Calculated properties

hybrid DFT (HSE06) run on In3Sr9O2 (space group P-3m1, trigonal), Ba_Sr (12-fold site), 1 in 18 finished: energy of substitution = 0.03 eV
DFT-PBEsol run on Cu3Pt (space group Pm-3m, cubic), Mn_Pt, 1 in 8 finished: energy of substitution = 0.90 eV
WC run on geikielite (TiMgO3) (space group R-3, rhombohedral), Bi_Mg, 1 in 8 (remark: doubtful: it includes the strain energy of another functional's geometry) finished: energy of substitution = 6.02 eV
PET-OMat-S (machine-learned potential) run on MnNb3Se6 (space group P6322, hexagonal), Ti_Nb (site 2 of 2), 1 in 12 finished: energy of substitution = -0.41 eV
DFT (r2SCAN) run on L12 Co3Ta, Pb_Ta, 1 in 8 finished: energy of substitution = 3.34 eV
rVV10 run on Bi3Te2S (space group P-3m1, trigonal), Ti_Bi (next to 3 Bi), 1 in 18 finished: energy of substitution = 1.28 eV
DFT-PBEsol run on ordered HfTa1.5Nb1.5C4 (space group C2/m, monoclinic), Zr_Hf, 1 in 4 finished: energy of substitution = 0.14 eV
DFT (r2SCAN) run on L12 PtNi3 (space group Pm-3m), Nb substituting for Pt, 1 in 8 finished: energy of substitution = 0.10 eV
BEEF-vdW run on wolframite-type TaScO4, Hf_Ta, 1 in 4 (remark: doubtful: it includes the strain energy of another functional's geometry) finished: energy of substitution = 0.80 eV
MS0 run on ordered In0.875Ga0.125P0.75As0.25 (space group P3m1, trigonal), Pb_In (site 7 of 7), 1 in 21 (remark: doubtful: it includes the strain energy of another functional's geometry) finished: energy of substitution = 1.50 eV
MACE-MPA-0 (machine-learned potential) run on cubic ZnTe, Rh_Zn, 1 in 16 finished: energy of substitution = 1.36 eV
r2SCAN+rVV10 run on NaCl-type ScSe, Li_Sc, 1 in 16 finished: energy of substitution = -0.36 eV
r2SCAN+D3(BJ)-ATM run on NaScP2S6 (space group Fdd2), Mg substituting for Sc, 1 in 4 finished: energy of substitution = 3.36 eV
DFT (r2SCAN) run on Hf2Ge (space group I4/mcm, tetragonal), Lu_Hf, 1 in 16 finished: energy of substitution = 0.45 eV
optB86b-vdW run on BiInO4 (space group Cmmm, orthorhombic), N_O (next to 2 Bi and 1 In), 1 in 16 (remark: doubtful: it includes the strain energy of another functional's geometry) finished: energy of substitution = 4.31 eV
SevenNet-l3i5 (machine-learned potential) run on Hg2AgBSe4 (space group I-4, tetragonal), K_Ag, 1 in 4 finished: energy of substitution = -1.10 eV